Relaxed structures from a DFT study of Be on Al's site next to Si on Al's site in AlN (P63mc)

They can include metastable forms, forms that only their symmetry keeps from distorting, and reference structures, such as a clean host or a free molecule. Many lattices were held, and may come from another functional. Learned potentials proposed many of the starting structures, and made any amorphous part.

A supercell with the defect (34 Al, 1 Be, 36 N and 1 Si atoms), relaxed in r2SCAN:
72
Lattice="-7.7678 -2.6908 -4.9789 7.7678 2.6908 -4.9789 4.6607 -8.0725 4.9789" pbc="T T T"
N -1.548 -0.897 -8.056
N 1.566 -0.903 -8.055
Al 0.006 -1.778 -7.476
N -1.542 -4.48 -5.608
N 1.559 -4.478 -5.581
N 4.668 -4.475 -5.566
N -3.105 -1.792 -5.581
N 0.011 -1.798 -5.582
N 3.171 -1.762 -5.537
N 4.654 0.84 -5.542
Al 1.555 -6.283 -4.98
Al 4.659 -6.28 -4.976
Al -3.097 -3.585 -4.992
Al 0 -3.59 -4.988
Al 3.125 -3.549 -4.979
Al -1.555 -0.9 -4.981
Al 1.594 -0.901 -4.982
Al 6.176 1.747 -4.971
Be 4.61 -0.843 -4.918
N 7.772 -0.895 -3.186
N -4.662 -6.268 -3.076
N -1.557 -6.262 -3.072
N 1.551 -6.271 -3.07
N 4.66 -6.28 -3.075
N 7.774 -6.287 -3.075
N -3.094 -3.594 -3.095
N -0.005 -3.59 -3.095
N 3.097 -3.594 -3.069
N 6.213 -3.592 -3.078
N -1.552 -0.908 -3.068
N 1.542 -0.901 -3.071
N 4.657 -0.891 -3.129
Al -3.107 -7.17 -2.487
Al -0.008 -7.178 -2.49
Al 3.105 -7.176 -2.489
Al 6.217 -7.177 -2.484
Al -1.557 -4.466 -2.462
Al 1.538 -4.474 -2.504
Al 4.655 -4.485 -2.489
Al 7.763 -4.494 -2.481
Al 0 -1.81 -2.506
Al 3.127 -1.78 -2.525
Al 6.175 -1.787 -2.54
Al 9.335 -1.796 -2.496
Al 4.656 0.875 -2.516
Al -4.63 -4.47 -2.441
Al -3.109 -1.822 -2.448
N -1.564 -9.887 -0.585
N -0.01 -7.178 -0.587
N 3.092 -7.16 -0.584
N 6.205 -7.175 -0.586
N 4.64 -4.48 -0.584
N 7.766 -4.493 -0.581
N 10.88 -4.512 -0.582
N 1.46 -4.429 -0.554
N 0.004 -1.905 -0.558
N 3.112 -1.791 -0.608
N -1.464 -4.428 -0.547
Al 0.001 -8.98 0.001
Al -1.554 -6.254 0.005
Al 1.53 -6.286 0.01
Al 4.659 -6.278 0.006
Al 7.782 -6.309 0.001
Si -0.03 -3.597 0.004
Al 3.104 -3.561 0.009
Al 6.213 -3.58 -0.004
Al 1.573 -0.912 0.009
N 1.55 -6.278 1.903
N 4.655 -6.276 1.907
N 7.76 -6.277 1.905
Al 3.106 -7.185 2.495
Al 6.211 -7.179 2.489

A supercell with the defect (34 Al, 1 Be, 36 N and 1 Si atoms), relaxed in HSE06:
72
Lattice="-7.7678 -2.6908 -4.9789 7.7678 2.6908 -4.9789 4.6607 -8.0725 4.9789" pbc="T T T"
N -1.548 -0.898 -8.055
N 1.567 -0.904 -8.054
Al 0.007 -1.779 -7.477
N -1.542 -4.48 -5.609
N 1.56 -4.477 -5.581
N 4.668 -4.475 -5.566
N -3.105 -1.792 -5.581
N 0.012 -1.798 -5.582
N 3.175 -1.76 -5.535
N 4.654 0.836 -5.54
Al 1.556 -6.282 -4.98
Al 4.659 -6.28 -4.976
Al -3.097 -3.585 -4.993
Al 0 -3.59 -4.988
Al 3.126 -3.548 -4.979
Al -1.554 -0.9 -4.981
Al 1.596 -0.901 -4.983
Al 6.176 1.745 -4.971
Be 4.612 -0.843 -4.918
N 7.772 -0.895 -3.189
N -4.663 -6.267 -3.076
N -1.558 -6.261 -3.071
N 1.551 -6.27 -3.069
N 4.66 -6.28 -3.075
N 7.774 -6.287 -3.074
N -3.094 -3.594 -3.096
N -0.006 -3.59 -3.094
N 3.097 -3.594 -3.068
N 6.213 -3.592 -3.078
N -1.552 -0.908 -3.067
N 1.542 -0.901 -3.071
N 4.657 -0.89 -3.132
Al -3.108 -7.17 -2.487
Al -0.008 -7.177 -2.49
Al 3.105 -7.176 -2.49
Al 6.217 -7.177 -2.485
Al -1.557 -4.466 -2.46
Al 1.538 -4.474 -2.504
Al 4.655 -4.485 -2.489
Al 7.763 -4.494 -2.481
Al 0.001 -1.81 -2.506
Al 3.128 -1.779 -2.527
Al 6.175 -1.787 -2.542
Al 9.335 -1.795 -2.497
Al 4.656 0.875 -2.518
Al -4.629 -4.469 -2.441
Al -3.109 -1.823 -2.447
N -1.565 -9.887 -0.585
N -0.011 -7.178 -0.587
N 3.092 -7.16 -0.584
N 6.205 -7.175 -0.586
N 4.639 -4.48 -0.583
N 7.766 -4.493 -0.581
N 10.88 -4.514 -0.582
N 1.457 -4.427 -0.553
N 0.004 -1.907 -0.557
N 3.113 -1.791 -0.608
N -1.465 -4.425 -0.545
Al 0.001 -8.98 0.001
Al -1.554 -6.253 0.005
Al 1.529 -6.286 0.009
Al 4.659 -6.278 0.006
Al 7.783 -6.31 0.001
Si -0.03 -3.596 0.004
Al 3.103 -3.56 0.009
Al 6.213 -3.58 -0.004
Al 1.573 -0.913 0.009
N 1.55 -6.278 1.903
N 4.655 -6.276 1.908
N 7.76 -6.276 1.906
Al 3.106 -7.185 2.495
Al 6.211 -7.179 2.489

A supercell with the defect (34 Al, 1 Be, 36 N and 1 Si atoms), relaxed in PBEsol:
72
Lattice="-7.7678 -2.6908 -4.9789 7.7678 2.6908 -4.9789 4.6607 -8.0725 4.9789" pbc="T T T"
N -1.547 -0.897 -8.055
N 1.568 -0.905 -8.054
Al 0.007 -1.78 -7.475
N -1.541 -4.48 -5.609
N 1.56 -4.477 -5.578
N 4.667 -4.476 -5.565
N -3.104 -1.791 -5.584
N 0.015 -1.797 -5.579
N 3.186 -1.758 -5.533
N 4.657 0.827 -5.539
Al 1.556 -6.283 -4.98
Al 4.659 -6.279 -4.976
Al -3.097 -3.585 -4.995
Al 0 -3.59 -4.985
Al 3.125 -3.548 -4.979
Al -1.553 -0.9 -4.981
Al 1.601 -0.902 -4.983
Al 6.176 1.746 -4.973
Be 4.63 -0.854 -4.925
N 7.771 -0.894 -3.185
N -4.664 -6.267 -3.076
N -1.559 -6.26 -3.07
N 1.55 -6.271 -3.068
N 4.66 -6.28 -3.075
N 7.775 -6.287 -3.075
N -3.096 -3.593 -3.099
N -0.008 -3.591 -3.09
N 3.097 -3.595 -3.067
N 6.213 -3.592 -3.077
N -1.553 -0.908 -3.068
N 1.543 -0.901 -3.072
N 4.66 -0.892 -3.138
Al -3.109 -7.17 -2.488
Al -0.009 -7.177 -2.491
Al 3.105 -7.177 -2.49
Al 6.217 -7.178 -2.485
Al -1.561 -4.465 -2.459
Al 1.537 -4.475 -2.502
Al 4.655 -4.486 -2.489
Al 7.763 -4.495 -2.481
Al 0.001 -1.808 -2.505
Al 3.13 -1.779 -2.529
Al 6.176 -1.786 -2.54
Al 9.333 -1.795 -2.496
Al 4.657 0.874 -2.521
Al -4.629 -4.469 -2.44
Al -3.109 -1.823 -2.447
N -1.565 -9.887 -0.585
N -0.014 -7.176 -0.587
N 3.092 -7.16 -0.583
N 6.206 -7.176 -0.586
N 4.639 -4.48 -0.583
N 7.766 -4.495 -0.579
N 10.879 -4.514 -0.581
N 1.455 -4.428 -0.553
N 0.004 -1.902 -0.558
N 3.113 -1.79 -0.611
N -1.486 -4.416 -0.539
Al 0.001 -8.979 -0.001
Al -1.558 -6.251 0.005
Al 1.529 -6.284 0.009
Al 4.659 -6.278 0.006
Al 7.786 -6.313 0
Si -0.035 -3.594 0.005
Al 3.101 -3.56 0.008
Al 6.212 -3.58 -0.004
Al 1.573 -0.913 0.008
N 1.549 -6.277 1.904
N 4.655 -6.276 1.908
N 7.761 -6.276 1.905
Al 3.105 -7.185 2.494
Al 6.212 -7.179 2.488

A supercell with the defect (34 Al, 1 Be, 36 N and 1 Si atoms), relaxed in RPBE:
72
Lattice="-7.7678 -2.6908 -4.9789 7.7678 2.6908 -4.9789 4.6607 -8.0725 4.9789" pbc="T T T"
N -1.547 -0.897 -8.055
N 1.568 -0.905 -8.053
Al 0.007 -1.779 -7.475
N -1.541 -4.48 -5.609
N 1.56 -4.477 -5.578
N 4.667 -4.476 -5.565
N -3.104 -1.791 -5.584
N 0.016 -1.797 -5.579
N 3.188 -1.757 -5.532
N 4.657 0.826 -5.539
Al 1.556 -6.283 -4.98
Al 4.659 -6.279 -4.976
Al -3.097 -3.585 -4.995
Al 0 -3.59 -4.985
Al 3.125 -3.547 -4.979
Al -1.553 -0.9 -4.981
Al 1.602 -0.903 -4.984
Al 6.176 1.746 -4.973
Be 4.63 -0.854 -4.925
N 7.771 -0.894 -3.183
N -4.664 -6.267 -3.076
N -1.559 -6.259 -3.07
N 1.55 -6.271 -3.068
N 4.661 -6.28 -3.075
N 7.775 -6.287 -3.075
N -3.096 -3.593 -3.099
N -0.008 -3.591 -3.091
N 3.096 -3.595 -3.067
N 6.213 -3.592 -3.077
N -1.553 -0.908 -3.068
N 1.543 -0.901 -3.072
N 4.659 -0.892 -3.14
Al -3.109 -7.17 -2.488
Al -0.009 -7.177 -2.491
Al 3.105 -7.177 -2.49
Al 6.217 -7.178 -2.485
Al -1.562 -4.465 -2.459
Al 1.537 -4.475 -2.503
Al 4.655 -4.486 -2.489
Al 7.763 -4.495 -2.481
Al 0.001 -1.808 -2.506
Al 3.13 -1.779 -2.53
Al 6.175 -1.786 -2.54
Al 9.333 -1.795 -2.496
Al 4.657 0.873 -2.521
Al -4.629 -4.469 -2.44
Al -3.109 -1.823 -2.447
N -1.565 -9.887 -0.585
N -0.014 -7.175 -0.587
N 3.092 -7.16 -0.583
N 6.206 -7.176 -0.586
N 4.639 -4.481 -0.582
N 7.766 -4.495 -0.579
N 10.879 -4.514 -0.581
N 1.455 -4.429 -0.554
N 0.004 -1.901 -0.558
N 3.113 -1.79 -0.611
N -1.49 -4.415 -0.538
Al 0.001 -8.979 -0.001
Al -1.558 -6.251 0.005
Al 1.529 -6.285 0.009
Al 4.66 -6.278 0.006
Al 7.786 -6.313 0
Si -0.035 -3.594 0.005
Al 3.101 -3.56 0.008
Al 6.212 -3.58 -0.004
Al 1.574 -0.913 0.008
N 1.549 -6.277 1.905
N 4.655 -6.276 1.908
N 7.761 -6.276 1.905
Al 3.105 -7.185 2.494
Al 6.212 -7.179 2.488
